β-Si3N4(0001) with surface densities of 6.0 nm⁻² for NH2 and 6.0 nm⁻² for NH, band of the scissor of NH2 bonded to Si (one mode per cell) at the reacting site after the step N-HfCl3* + NH3 → N-HfCl2(NH2)* + HCl (earlier: HfCl4 binds at N-H and loses Cl as HCl), 1.5 nm² cell by rev-vdW-DF2 (remark: not checked against measurements; the product may have lower forms) -> surface-normal component of the infrared intensity per cell 20 km/mol